{"compound": "Al5 Ir2", "space_group": "P63/mmc", "method": "r2SCAN", "absorptive part ε2 of the interband dielectric function averaged from 800 to 2500 nm": 28}
{"compound": "Al2 La1 Sb4 Sr2", "space_group": "C2/m", "method": "r2SCAN+rVV10", "absorptive part ε2 of the interband dielectric function averaged from 800 to 2500 nm": 7.6}
{"compound": "BaCuAl2", "space_group": "R3m", "method": "r2SCAN", "absorptive part ε2 of the interband dielectric function averaged from 800 to 2500 nm": 23}
{"compound": "Ag7 Ba1 Zn5", "space_group": "Imm2", "method": "r2SCAN", "absorptive part ε2 of the interband dielectric function averaged from 800 to 2500 nm": 52}
{"compound": "Al1 Ti2", "space_group": "P63/mmc", "method": "r2SCAN", "absorptive part ε2 of the interband dielectric function averaged from 800 to 2500 nm": 25}
{"compound": "Ca3Ag2Ge3", "space_group": "Cmcm", "method": "r2SCAN", "absorptive part ε2 of the interband dielectric function averaged from 800 to 2500 nm": 16}
{"compound": "Ge1 Pt1 Sr2", "space_group": "P21/m", "method": "r2SCAN", "absorptive part ε2 of the interband dielectric function averaged from 800 to 2500 nm": 18}
{"compound": "Ge1 Ru2 Si1 Y1", "space_group": "I4mm", "method": "r2SCAN", "absorptive part ε2 of the interband dielectric function averaged from 800 to 2500 nm": 22}
{"compound": "In6 Li2 Na1", "space_group": "Immm", "method": "r2SCAN", "absorptive part ε2 of the interband dielectric function averaged from 800 to 2500 nm": 22}
{"compound": "Ba1 Ge2 Ru1", "space_group": "P21/m", "method": "r2SCAN", "absorptive part ε2 of the interband dielectric function averaged from 800 to 2500 nm": 31}
{"compound": "Pd2 Se3 Zr1", "space_group": "P21/m", "method": "r2SCAN+rVV10", "absorptive part ε2 of the interband dielectric function averaged from 800 to 2500 nm": 13}
{"compound": "anti-CdI2-type Ti2O", "space_group": "P-3m1", "method": "r2SCAN", "absorptive part ε2 of the interband dielectric function averaged from 800 to 2500 nm": 25}
{"compound": "Au1 Eu1 In2", "space_group": "Cmcm", "method": "r2SCAN", "absorptive part ε2 of the interband dielectric function averaged from 800 to 2500 nm": 36}
{"compound": "Sr2PtSi3", "space_group": "P6/mmm", "method": "r2SCAN", "absorptive part ε2 of the interband dielectric function averaged from 800 to 2500 nm": 22}
{"compound": "Ag2 Ca3 Sn3", "space_group": "Cmcm", "method": "r2SCAN", "absorptive part ε2 of the interband dielectric function averaged from 800 to 2500 nm": 18}
{"compound": "Co2 Pd1 Pt3", "space_group": "P4/mmm", "method": "r2SCAN", "absorptive part ε2 of the interband dielectric function averaged from 800 to 2500 nm": 54}